DFT results

Crystal	Symmetry	Case	Theory	Remark	Conduction-band effective mass [mₑ]
GeSi4C5	I-4, tetragonal	at the lattice parameters of SnSi4C5	GFN1-xTB (tight binding)	doubtful	0.42